* protolysis of Ti(N(CH3)2)4 by HI in the gas phase, giving Ti(N(CH3)2)3I and HN(CH3)2: ωB97X-D3(BJ) Ti–I internuclear separation for the new bond in the first-listed product 2.63 Å, Mayer bond order of the new Ti-I bond in the first product 0.97, Hirshfeld charge of Ti in the first product 0.41 e, length of the new hydrogen–nitrogen bond in the second reaction product 1.01 Å, MBO of the newly formed H–N bond in product 2 0.98